1. rhombohedral Sr4NiO6 (space group R-3c, No. 167), neutral Sr vacancy (6-fold site), 44-atom supercell, referenced to the pure elements: r2SCAN+rVV10 formation enthalpy 7.91 eV
2. triclinic Ir3Co4 (space group P-1, No. 2), (001)-oriented surface, 11.6-Å-thick slab: HSE06 N(E) within ~0.2 eV of E_F 0.402 states/eV per atom